DFT results

| compound | symmetry | theory | remark | result |
|---|---|---|---|---|
| AuPd2Al4 | Cmmm | r2SCAN+SOC | - | average volume per atom 15.8 Å³ per atom |
| ordered TiS0.25Se1.75 | P3m1 | rVV10 | - | formation enthalpy -1.13 eV/atom |
| PtAg3 | C2/m | HISS | - | electronic DOS in a window of about ±0.2 eV centered on the Fermi energy 0.256 states/eV per atom; mean carrier speed at the Fermi energy 11.22 10⁵ m/s |
| Ca2TeCl2 | P-3m1 | WC | doubtful | hole eff. mass (directional harmonic avg.) 0.588 mₑ |